Nb$_{3}$Br$_{7}$ (space group I4/mmm)
functional: HSE06
calculated band gap: 0.54 eV